- PtNiAl2 (space group Pmmm), (110) surface, 6.4 Å film: MACE-MPA-0 (machine-learned potential) surface energy σ 1.24 J/m²